ScVBr6 (space group P-31m), +2% uniaxial strain along [1-100], other dimensions held by HSE06 => largest atomic spin magnetic moment 1.835 μ_B
CsNiZrF7 (space group Cmcm) by PBE+U => largest atomic spin magnetic moment 1.860 μ_B
Ag2 Fe1 Lu1 O4 (space group C2/m) by PBE => largest atomic spin magnetic moment 3.980 μ_B
HfMn6SiP3 (space group P-6m2) by PBE => largest atomic spin magnetic moment 2.040 μ_B